{"formula": "CaZnGa4O8", "sg": "F-43m", "xc": "TASK", "remark": "doubtful", "hole mass (harmonic mean over directions) [m_e]": 3.883}
{"formula": "TaNS", "sg": "C2/m", "xc": "TASK", "hole mass (harmonic mean over directions) [m_e]": 1.232}
{"formula": "ZrVI6", "sg": "P-31m", "xc": "mBEEF", "remark": "not the ground state", "hole mass (harmonic mean over directions) [m_e]": 1.668, "largest spin moment on one atom [μB]": 2.570}
{"formula": "CdSb2", "sg": "Pna21", "xc": "r2SCAN meta-GGA", "hole mass (harmonic mean over directions) [m_e]": 0.381, "highest zone-centre vibration of the computed cell [cm⁻¹]": 181.4}
{"formula": "AuGaS2", "sg": "Cc", "xc": "DFT-LDA", "hole mass (harmonic mean over directions) [m_e]": 0.341, "shear modulus (Hill average) [GPa]": 20.22, "Young's modulus (Hill average) [GPa]": 52.57, "Poisson's ratio (Hill average)": 0.300, "longitudinal speed of sound in a polycrystal [km/s]": 3.214}
{"formula": "CaTiTeO6", "sg": "P312", "xc": "DFT-LDA", "hole mass (harmonic mean over directions) [m_e]": 5.130}
{"formula": "ordered Na0.25Li0.75HSe", "sg": "C2", "xc": "r2SCAN meta-GGA", "hole mass (harmonic mean over directions) [m_e]": 0.984, "highest zone-centre vibration of the computed cell [cm⁻¹]": 2379, "energy of mixing from LiHSe and NaHSe in the Cc structure [meV/atom]": 6.452}
{"formula": "Rb3ClBr2", "sg": "P-3m1", "xc": "rSCAN", "hole mass (harmonic mean over directions) [m_e]": 1.931}
{"formula": "YScIn2N4", "sg": "P-42m", "xc": "r2SCAN meta-GGA", "hole mass (harmonic mean over directions) [m_e]": 1.016, "highest zone-centre vibration of the computed cell [cm⁻¹]": 614.0, "energy of mixing from YSc3N4 and YIn3N4 in the P-43m structure [meV/atom]": -0.753}
{"formula": "BeZnS2", "sg": "I-42d", "xc": "r2SCAN meta-GGA", "hole mass (harmonic mean over directions) [m_e]": 0.607}
{"formula": "ordered Al0.5Ga0.5TaO4", "sg": "Cm", "xc": "DFT (PBEsol)", "remark": "doubtful", "hole mass (harmonic mean over directions) [m_e]": 2.924}
{"formula": "MgGa2Se4", "sg": "R-3m", "xc": "mTASK", "hole mass (harmonic mean over directions) [m_e]": 0.903}